Computed values

Formula, Symmetry, Method, Result
Ag2AlInSe4, "I-4, No. 82", r2SCAN+rVV10 and r2SCAN, elastic constant (C11) 72.4 GPa; elastic constant (C12) 52.0 GPa; elastic constant (C13) 51.9 GPa; elastic constant (C33) 65.3 GPa; elastic constant (C44) 16.1 GPa; elastic constant (C66) 21.8 GPa
hilgenstockite (tetracalcium diphosphate monoxide), -, DFT-r2SCAN, elastic constant (C44) 37.7 GPa; elastic constant (C55) 42.8 GPa; elastic constant (C66) 42.3 GPa; elastic constant (C15) 1.0 GPa; elastic constant (C25) 1.8 GPa; elastic constant (C35) 3.7 GPa
Rb2SnO2, P212121, DFT-r2SCAN, elastic constant (C44) 12.5 GPa; elastic constant (C55) 9.6 GPa; elastic constant (C66) 18.5 GPa
SiPN3, Cc, DFT-r2SCAN, elastic constant (C46) -1.3 GPa
GeN4SnZn2, "I-4, No. 82", DFT-r2SCAN, elastic constant (C11) 229 GPa; elastic constant (C12) 132 GPa; elastic constant (C13) 138 GPa; elastic constant (C33) 239 GPa; elastic constant (C44) 122 GPa; elastic constant (C66) 117 GPa
Ca4TbO(BO3)3 (TbCOB), "Cm, No. 8", DFT-r2SCAN, elastic constant (C11) 179 GPa; elastic constant (C12) 70.5 GPa; elastic constant (C13) 86.1 GPa; elastic constant (C22) 184 GPa; elastic constant (C23) 72.0 GPa; elastic constant (C33) 170 GPa
RbGeBr3 (rubidium germanium tribromide), "Pna21, No. 33", r2SCAN+rVV10 and r2SCAN, elastic constant (C11) 19.1 GPa; elastic constant (C12) 12.9 GPa; elastic constant (C13) 6.3 GPa; elastic constant (C22) 18.1 GPa; elastic constant (C23) 8.6 GPa; elastic constant (C33) 30.3 GPa
Er4FNa5O16Si4, "I-4, No. 82", DFT-r2SCAN, elastic constant (C16) -8.6 GPa
AlNO2Zn2, "Cmc21, No. 36", DFT-r2SCAN, elastic constant (C44) 60.0 GPa; elastic constant (C55) 53.3 GPa; elastic constant (C66) 58.2 GPa
C3Ca2K2O9, "R3, No. 146", DFT-r2SCAN, elastic constant (C15) -0.6 GPa
SiC (carborundum), "P3m1, No. 156", DFT-r2SCAN, elastic constant (C11) 531 GPa; elastic constant (C12) 104 GPa; elastic constant (C13) 51.5 GPa; elastic constant (C33) 576 GPa; elastic constant (C44) 173 GPa; elastic constant (C14) -33.5 GPa
BiCa2O6Y, "R3, No. 146", DFT-r2SCAN, elastic constant (C11) 231 GPa; elastic constant (C12) 106 GPa; elastic constant (C13) 85.7 GPa; elastic constant (C33) 165 GPa; elastic constant (C44) 68.8 GPa; elastic constant (C14) -1.9 GPa
ordered AlSb0.25As0.75, "P-43m, No. 215", r2SCAN+rVV10 and r2SCAN, elastic constant (C11) 108 GPa; elastic constant (C12) 52.7 GPa; elastic constant (C44) 52.6 GPa
AlGaS3, "Cmc21, No. 36", r2SCAN+rVV10 and r2SCAN, elastic constant (C11) 145 GPa; elastic constant (C12) 19.3 GPa; elastic constant (C13) 37.9 GPa; elastic constant (C22) 44.0 GPa; elastic constant (C23) 8.2 GPa; elastic constant (C33) 184 GPa
Al2CaO7Sb2, "R32, No. 155", DFT-r2SCAN, elastic constant (C11) 140 GPa; elastic constant (C12) 70.7 GPa; elastic constant (C13) 22.6 GPa; elastic constant (C33) 118 GPa; elastic constant (C44) 17.3 GPa; elastic constant (C14) 1.7 GPa
AlBeNa3O8Si2, "P21212, No. 18", DFT-r2SCAN, elastic constant (C44) 51.2 GPa; elastic constant (C55) 70.2 GPa; elastic constant (C66) 71.6 GPa
GaTe (gallium monotelluride), "R3m, No. 160", r2SCAN+rVV10 and r2SCAN, elastic constant (C11) 81.8 GPa; elastic constant (C12) 20.7 GPa; elastic constant (C13) 9.6 GPa; elastic constant (C33) 27.6 GPa; elastic constant (C44) 9.6 GPa; elastic constant (C14) 2.6 GPa
Nd3Sb5O12, I-43m, DFT-r2SCAN, elastic constant (C11) 127 GPa; elastic constant (C12) 32.1 GPa; elastic constant (C44) 39.2 GPa
KS4SiY, "P21, No. 4", DFT-r2SCAN, elastic constant (C11) 77.2 GPa; elastic constant (C12) 14.8 GPa; elastic constant (C13) 12.2 GPa; elastic constant (C22) 70.4 GPa; elastic constant (C23) 9.2 GPa; elastic constant (C33) 40.0 GPa
ordered CdTe0.25Se0.75, "R3m, No. 160", r2SCAN+rVV10 and r2SCAN, elastic constant (C11) 74.3 GPa; elastic constant (C12) 40.8 GPa; elastic constant (C13) 36.7 GPa; elastic constant (C33) 78.6 GPa; elastic constant (C44) 12.0 GPa; elastic constant (C14) 6.1 GPa
Cu2CdGeSeS3, Cm, DFT-r2SCAN, elastic constant (C11) 127 GPa; elastic constant (C12) 40.8 GPa; elastic constant (C13) 60.3 GPa; elastic constant (C22) 121 GPa; elastic constant (C23) 62.4 GPa; elastic constant (C33) 91.4 GPa
F2O4RbSSb, "Pna21, No. 33", DFT-r2SCAN, elastic constant (C11) 40.0 GPa; elastic constant (C12) 24.0 GPa; elastic constant (C13) 15.7 GPa; elastic constant (C22) 76.8 GPa; elastic constant (C23) 33.3 GPa; elastic constant (C33) 29.5 GPa
Cu2MgSSiTe3, "Cm, No. 8", r2SCAN+rVV10 and r2SCAN, elastic constant (C11) 103 GPa; elastic constant (C12) 34.2 GPa; elastic constant (C13) 51.8 GPa; elastic constant (C22) 97.8 GPa; elastic constant (C23) 47.7 GPa; elastic constant (C33) 76.1 GPa
Hg(OH)F, P212121, DFT-r2SCAN, elastic constant (C44) 6.2 GPa; elastic constant (C55) 13.3 GPa; elastic constant (C66) 15.1 GPa
BaGaLaO4, "P212121, No. 19", DFT-r2SCAN, elastic constant (C11) 196 GPa; elastic constant (C12) 54.7 GPa; elastic constant (C13) 75.7 GPa; elastic constant (C22) 156 GPa; elastic constant (C23) 82.5 GPa; elastic constant (C33) 197 GPa
CrMoO6V2, "R3, No. 146", r2SCAN+U and HSE06, elastic constant (C11) 327 GPa; elastic constant (C12) 152 GPa; elastic constant (C13) 172 GPa; elastic constant (C33) 325 GPa; elastic constant (C44) 97.9 GPa; elastic constant (C14) -16.5 GPa
GeMnNa2O4, "Pc, No. 7", r2SCAN+U and HSE06, elastic constant (C44) 32.0 GPa; elastic constant (C55) 34.3 GPa; elastic constant (C66) 21.8 GPa; elastic constant (C15) -0.2 GPa; elastic constant (C25) -0.9 GPa; elastic constant (C35) 0.4 GPa
AuTe2Y, "Cm, No. 8", r2SCAN+rVV10 and r2SCAN, elastic constant (C11) 53.9 GPa; elastic constant (C12) 18.5 GPa; elastic constant (C13) 15.0 GPa; elastic constant (C22) 76.4 GPa; elastic constant (C23) 22.3 GPa; elastic constant (C33) 62.3 GPa
AlHf2Pt2Sb, "I-42d, No. 122", DFT-r2SCAN, elastic constant (C11) 231 GPa; elastic constant (C12) 114 GPa; elastic constant (C13) 112 GPa; elastic constant (C33) 228 GPa; elastic constant (C44) 80.9 GPa; elastic constant (C66) 80.1 GPa
niocalite Ca7FNbO17Si4, -, DFT-r2SCAN, elastic constant (C46) -2.2 GPa
AsCa2MgSb, "Cmc21, No. 36", r2SCAN+rVV10 and r2SCAN, elastic constant (C44) 21.4 GPa; elastic constant (C55) 37.6 GPa; elastic constant (C66) 34.5 GPa
As4HgMgSi2, "I-4, No. 82", DFT-r2SCAN, elastic constant (C11) 102 GPa; elastic constant (C12) 49.7 GPa; elastic constant (C13) 53.9 GPa; elastic constant (C33) 86.7 GPa; elastic constant (C44) 45.7 GPa; elastic constant (C66) 42.2 GPa